compound, theory, remark, proposed-path barrier height with the reactants adsorbed far apart as the zero of energy [eV]
conversion of AlF* + H* to Al* + HF* over the platinum (111) surface, RPBE//rev-vdW-DF2, "no saddle, and the path may rise further; the top lies below the separated reactants or products", 2.20